[r²SCAN on r²SCAN+rVV10 geometries] hydroxylated (-111) face of monoclinic-phase ZrO2 bearing 4.5 bridging OH groups per square nanometer, surface Zr atom (bonded to 6 O, and to O of the adsorbate; 1.8 Å below the adsorbate-free surface's top heavy atom) beside intact adsorbed MoO2Cl2, adsorbed at an areal density of 0.75/nm² (remark: a bond of the surface opens): Bader charge of Zr (ground state) = 2.64 e, Bader charge of Zr (with the core hole, counting its charge) = 2.70 e